Simulation summary

When the gas-phase oxidative addition MoHCp(CO)2 + CH3CH2I → MoH(C2H5)CpI(CO)2 is calculated with ωB97M-V//ωB97X-D3(BJ) (remark: this method missed its lab check on activation energies; backside and radical paths weren't searched), the activation enthalpy at 298 K (from separated reactants, singlet path) is 34.8 kJ/mol.

When gaseous Ir(CO)3 (name: tricarbonyliridium) is calculated with binary-encounter-Bethe (BEB) theory on G0W0 levels//ωB97X-D3(BJ) (remark: not checked against measurements), the peak total electron-impact ionization cross section is 15.7 Å² and the electron energy at the peak of the ionization cross section is 83 eV.

We ran DD-RSH-CAM on Ar_i in cubic lanthanum sesquioxide (remark: the guest may have taken a host atom's site) and found that its distance from the Ar atom to its nearest neighbour, La (charge +2) is 2.72 Å and its distance from the Ar atom to its nearest neighbour, La (charge +1) is 2.72 Å.

When gaseous FeI3 (name: iron triiodide) is calculated with G0W0@ωB97X-D3(BJ)//ωB97X-D3(BJ) (remark: not checked against measurements), the binding energy of occupied level 1 (counted from the highest, with levels of like energy grouped) is 9.3 eV, the binding energy of occupied level 2 (counted from the highest, with levels of like energy grouped) is 9.7 eV, the binding energy of occupied level 3 (counted from the highest, with levels of like energy grouped) is 9.9 eV, the binding energy of occupied level 4 (counted from the highest, with levels of like energy grouped) is 10.1 eV, the binding energy of occupied level 5 (counted from the highest, with levels of like energy grouped) is 10.1 eV and the binding energy of occupied level 6 (counted from the highest, with levels of like energy grouped) is 10.2 eV.

When interstitial Be at the B core of the 30° Shockley partial in BAs in F-43m (Burgers vector 1/6⟨112⟩, line along ⟨110⟩, glide plane (111), core structure: glide set, with its core atoms paired along the line, one defect per 13.5 Å of line) is calculated with HSE06 on r2SCAN geometries (remark: the same calculation in r2SCAN missed its lab check in Si), the binding energy to the dislocation (positive if they attract, Fermi level 0.12 eV above the valence band) is 0.98 eV and the binding energy to the dislocation (positive if they attract, Fermi level 1.16 eV above the valence band) is 3.06 eV.

We ran r2SCAN on HSE06 geometries on the (Zr_Al + B_Al) complex in aluminium nitride (AlN) (charge 0, spin 1/2, about C1 symmetry, nucleus: Al with 4 N at 1.85 to 1.90 Å, 3.25 Å from the atom with the most spin) and found that its quadrupole coupling eQVzz/h of ²⁷Al is 2.07 MHz and its net spin on the atom (in its Voronoi cell) is 0.010 electrons.

We ran DFT (r2SCAN) on an H interstitial near the SiO2/GaN(1-100) interface (distance 1.3 Å into GaN from interface 2, bonding: 1 N at q = +1, 3 Ga at q = -1) (remark: one site in one model; shallow levels aren't counted) and found that its stable charge across the gap of GaN is 1 e.

When the transition state of the gas-phase ligand exchange Ru(C2H5)Cp(CO)2 + GeH4 → RuHCp(CO)2 + GeH3CH2CH3 (S = 0 pathway) is calculated with ωB97X-D3(BJ), the Ge-C distance (forming bond) is 2.26 Å and the Ge-C Mayer bond order (forming bond) is 0.53.